Calculations on a sheet of WS2 (-0.5% biaxial strain in its plane) with PBEsol yield a conduction band minimum below the vacuum level of 3.73 eV.
With HISS, we obtain for rhombohedral ScCuAl4Ge2 [R-3m, No. 166] (shear strain of +2.4% between the [0001] and [11-20] directions) an electronic DOS in a window of about ±0.2 eV centered on the Fermi energy of 0.140 states/eV per atom, a ΔE vs. the undeformed cell of 2.088 meV atom⁻¹ and a shear stress σs of 1.562 GPa.
Calculations on tetragonal Y2W [I4/mmm, No. 139] with HSE03 (remark: without LO-TO splitting) yield a highest-frequency Γ mode without LO–TO splitting of 183 1/cm.
Calculations on LiLa2TaO6 [P21/c] (at 12 GPa) with PBEsol yield an atomic volume of 11.5 Å³ per atom.
Calculations on orthorhombic Hf2SnGeO8 [Cmmm, No. 65] with SG4 yield a compression modulus of 216 GPa.
Calculations on monoclinic CaTiP2O8 [C2/m, No. 12] (biaxial ε∥ = +3.6%, (100) plane) with SevenNet-l3i5 (machine-learned potential) yield an atomic volume of 13.4 Å³ per atom.
With AM05, we obtain for monoclinic Mg3Al2P4 [C2/c, No. 15] (remark: doubtful: it includes the strain energy of another functional's geometry) a heat of formation of -0.52 eV atom⁻¹.
With PBEsol, we obtain for tetragonal Hf2ZrTiO8 [I-42m, No. 121] an ε(0) of 56.5.